DFT results

compound	case	functional	r(Sc–Cl) of the scissile bond [Å]	Mayer bond order (MBO) of the Sc–Cl bond cleaved during the reaction	r(H–O) of the scissile bond [Å]	Mayer bond order (MBO) of the H–O bond cleaved during the reaction	scandium–oxygen distance for the bond that the reaction forms [Å]	Mayer bond index of the Sc-O bond that the reaction creates
reactant complex (RC) of the protolysis Sc(OH)Cl2(g) + H2O(g) → Sc(OH)2Cl(g) + HCl(g)	singlet state	ωB97X-D3(BJ)	2.33	0.94	0.97	0.94	2.21	0.35